BaSr2RuO5 (barium strontium ruthenium oxide) (Immm) by r²SCAN → plasma frequency 1.76 eV, root-mean-square Fermi velocity 4.25 ×10⁵ m/s, interconnect figure of merit ρλ 67.6 ×10⁻¹⁶ Ω m², ω_p,min 0.08 eV, largest principal plasma frequency 3.04 eV, figure of merit ρλ along the optimal transport axis 22.6 ×10⁻¹⁶ Ω m²
Sr2IrPdN (strontium iridium palladium nitride) (P4/mmm) by r²SCAN → plasma frequency 4.33 eV, root-mean-square Fermi velocity 7.19 ×10⁵ m/s, interconnect figure of merit ρλ 20.2 ×10⁻¹⁶ Ω m², ω_p,min 1.42 eV, largest principal plasma frequency 7.22 eV, figure of merit ρλ along the optimal transport axis 7.59 ×10⁻¹⁶ Ω m²
Po3 Sc1 U1 (Cmcm) by r2SCAN+rVV10 → plasma frequency 0.71 eV, root-mean-square Fermi velocity 2.63 ×10⁵ m/s, interconnect figure of merit ρλ 272 ×10⁻¹⁶ Ω m², ω_p,min 0.51 eV, largest principal plasma frequency 0.99 eV, figure of merit ρλ along the optimal transport axis 147 ×10⁻¹⁶ Ω m²
intermetallic Y3NiPt2Sn3 (P-62m) by r²SCAN → plasma frequency 3.04 eV, root-mean-square Fermi velocity 5.13 ×10⁵ m/s, interconnect figure of merit ρλ 28.0 ×10⁻¹⁶ Ω m², ω_p,min 2.47 eV, largest principal plasma frequency 3.94 eV, figure of merit ρλ along the optimal transport axis 17.0 ×10⁻¹⁶ Ω m²
C1 N2 O1 Zr6 (R3) by r²SCAN → plasma frequency 2.71 eV, root-mean-square Fermi velocity 3.15 ×10⁵ m/s, interconnect figure of merit ρλ 23.0 ×10⁻¹⁶ Ω m², ω_p,min 2.48 eV, largest principal plasma frequency 3.12 eV, figure of merit ρλ along the optimal transport axis 18.5 ×10⁻¹⁶ Ω m²
ordered Zr0.5Ti0.5Pt3 (P4/mmm) by r²SCAN → plasma frequency 2.09 eV, root-mean-square Fermi velocity 3.91 ×10⁵ m/s, interconnect figure of merit ρλ 53.3 ×10⁻¹⁶ Ω m², ω_p,min 2.04 eV, largest principal plasma frequency 2.12 eV, figure of merit ρλ along the optimal transport axis 51.2 ×10⁻¹⁶ Ω m²
intermetallic YPd14Au (P4/mmm) by r²SCAN → plasma frequency 4.20 eV, root-mean-square Fermi velocity 2.90 ×10⁵ m/s, interconnect figure of merit ρλ 9.83 ×10⁻¹⁶ Ω m², ω_p,min 3.75 eV, largest principal plasma frequency 4.40 eV, figure of merit ρλ along the optimal transport axis 9.09 ×10⁻¹⁶ Ω m²
NbNi3Ga2 (P4/mmm) by r²SCAN → plasma frequency 6.18 eV, root-mean-square Fermi velocity 5.29 ×10⁵ m/s, interconnect figure of merit ρλ 7.23 ×10⁻¹⁶ Ω m², ω_p,min 4.90 eV, largest principal plasma frequency 6.73 eV, figure of merit ρλ along the optimal transport axis 6.12 ×10⁻¹⁶ Ω m²
La2Ir5AlB2 (lanthanum iridium aluminum boride) (P4/mbm) by r²SCAN → plasma frequency 3.48 eV, root-mean-square Fermi velocity 5.27 ×10⁵ m/s, interconnect figure of merit ρλ 22.6 ×10⁻¹⁶ Ω m², ω_p,min 3.14 eV, largest principal plasma frequency 4.08 eV, figure of merit ρλ along the optimal transport axis 14.0 ×10⁻¹⁶ Ω m²
Y6Mg5Ga (Cmmm) by r²SCAN → plasma frequency 2.80 eV, root-mean-square Fermi velocity 2.79 ×10⁵ m/s, interconnect figure of merit ρλ 18.9 ×10⁻¹⁶ Ω m², ω_p,min 2.60 eV, largest principal plasma frequency 3.09 eV, figure of merit ρλ along the optimal transport axis 15.7 ×10⁻¹⁶ Ω m²
ThSb2 (thorium antimonide) (P4/nmm) by r2SCAN+rVV10 → plasma frequency 4.46 eV, root-mean-square Fermi velocity 8.19 ×10⁵ m/s, interconnect figure of merit ρλ 22.5 ×10⁻¹⁶ Ω m², ω_p,min 2.75 eV, largest principal plasma frequency 5.10 eV, figure of merit ρλ along the optimal transport axis 18.0 ×10⁻¹⁶ Ω m²
intermetallic YZrIn2 (Cmmm) by r²SCAN → plasma frequency 3.99 eV, root-mean-square Fermi velocity 5.07 ×10⁵ m/s, interconnect figure of merit ρλ 17.1 ×10⁻¹⁶ Ω m², ω_p,min 3.23 eV, largest principal plasma frequency 4.36 eV, figure of merit ρλ along the optimal transport axis 13.8 ×10⁻¹⁶ Ω m²
Yb2Cu4As3 (ytterbium copper arsenide) (P-62m) by r²SCAN → plasma frequency 1.82 eV, root-mean-square Fermi velocity 2.25 ×10⁵ m/s, interconnect figure of merit ρλ 35.8 ×10⁻¹⁶ Ω m², ω_p,min 1.40 eV, largest principal plasma frequency 2.46 eV, figure of merit ρλ along the optimal transport axis 21.1 ×10⁻¹⁶ Ω m²
intermetallic Yb2Zn17 (R-3m) by r²SCAN → plasma frequency 3.92 eV, root-mean-square Fermi velocity 4.53 ×10⁵ m/s, interconnect figure of merit ρλ 15.7 ×10⁻¹⁶ Ω m², ω_p,min 3.90 eV, largest principal plasma frequency 3.96 eV, figure of merit ρλ along the optimal transport axis 15.1 ×10⁻¹⁶ Ω m²
NbWRhIr (I-4m2) by r²SCAN → plasma frequency 7.41 eV, root-mean-square Fermi velocity 6.86 ×10⁵ m/s, interconnect figure of merit ρλ 6.68 ×10⁻¹⁶ Ω m², ω_p,min 6.69 eV, largest principal plasma frequency 7.75 eV, figure of merit ρλ along the optimal transport axis 5.91 ×10⁻¹⁶ Ω m²
intermetallic YZr3Co8 (R3m) by r²SCAN → plasma frequency 2.66 eV, root-mean-square Fermi velocity 2.65 ×10⁵ m/s, interconnect figure of merit ρλ 21.0 ×10⁻¹⁶ Ω m², ω_p,min 2.50 eV, largest principal plasma frequency 2.74 eV, figure of merit ρλ along the optimal transport axis 20.0 ×10⁻¹⁶ Ω m²
intermetallic RhCu2Sn4 (R-3m) by r²SCAN → plasma frequency 6.26 eV, root-mean-square Fermi velocity 9.07 ×10⁵ m/s, interconnect figure of merit ρλ 11.8 ×10⁻¹⁶ Ω m², ω_p,min 5.23 eV, largest principal plasma frequency 6.72 eV, figure of merit ρλ along the optimal transport axis 10.2 ×10⁻¹⁶ Ω m²
BaSr8In2 (C2/m) by r²SCAN → plasma frequency 1.44 eV, root-mean-square Fermi velocity 2.35 ×10⁵ m/s, interconnect figure of merit ρλ 60.5 ×10⁻¹⁶ Ω m², ω_p,min 1.22 eV, largest principal plasma frequency 1.74 eV, figure of merit ρλ along the optimal transport axis 43.9 ×10⁻¹⁶ Ω m²
intermetallic Mg8NiPt2 (C2/m) by r²SCAN → plasma frequency 5.56 eV, root-mean-square Fermi velocity 7.73 ×10⁵ m/s, interconnect figure of merit ρλ 13.1 ×10⁻¹⁶ Ω m², ω_p,min 4.84 eV, largest principal plasma frequency 6.00 eV, figure of merit ρλ along the optimal transport axis 11.3 ×10⁻¹⁶ Ω m²
NiAuSb2 (nickel gold antimonide) (P-3m1) by r²SCAN → plasma frequency 5.95 eV, root-mean-square Fermi velocity 8.47 ×10⁵ m/s, interconnect figure of merit ρλ 12.2 ×10⁻¹⁶ Ω m², ω_p,min 5.00 eV, largest principal plasma frequency 6.37 eV, figure of merit ρλ along the optimal transport axis 10.8 ×10⁻¹⁶ Ω m²
Nb7Fe6B8 (P6/m) by r²SCAN → plasma frequency 1.46 eV, root-mean-square Fermi velocity 1.76 ×10⁵ m/s, interconnect figure of merit ρλ 45.3 ×10⁻¹⁶ Ω m², ω_p,min 1.26 eV, largest principal plasma frequency 1.80 eV, figure of merit ρλ along the optimal transport axis 33.4 ×10⁻¹⁶ Ω m²
intermetallic Zr2NiCu (Pm) by r²SCAN → plasma frequency 2.83 eV, root-mean-square Fermi velocity 2.56 ×10⁵ m/s, interconnect figure of merit ρλ 17.3 ×10⁻¹⁶ Ω m², ω_p,min 2.57 eV, largest principal plasma frequency 3.27 eV, figure of merit ρλ along the optimal transport axis 13.6 ×10⁻¹⁶ Ω m²
intermetallic CaPdIn (P-62m) by r²SCAN → plasma frequency 4.63 eV, root-mean-square Fermi velocity 5.62 ×10⁵ m/s, interconnect figure of merit ρλ 15.0 ×10⁻¹⁶ Ω m², ω_p,min 4.48 eV, largest principal plasma frequency 4.70 eV, figure of merit ρλ along the optimal transport axis 14.8 ×10⁻¹⁶ Ω m²
CrRh3S4 (chromium rhodium sulfide) (P-43m) by r²SCAN → plasma frequency 2.06 eV, root-mean-square Fermi velocity 2.29 ×10⁵ m/s, interconnect figure of merit ρλ 31.2 ×10⁻¹⁶ Ω m²